First-principles data

Formula & Space group & Theory & Magnetic moment [μB per atom] \\
\hline
MnGeP$_{2}$ & I$\bar{4}$2d & GGA-PBE & 0.00 \\
NaLi$_{2}$Cu$_{3}$O$_{6}$ & C2/m & HSE & 0.00 \\
Cs3AcCl6 & P21/c & GGA-PBE & 0.00 \\
ScPdSn & Pnma & GGA-PBE & 0.00 \\
eta-Hf$_{3}$N$_{2}$ & - & r²SCAN & 0.00 \\
In$_{2}$TiBr$_{6}$ & P4/mnc & r²SCAN & 0.00 \\
MnFeO$_{2}$ & C2/m & r²SCAN+U & 0.00 \\
TaPd & P4/nmm & GGA-PBE & 0.00 \\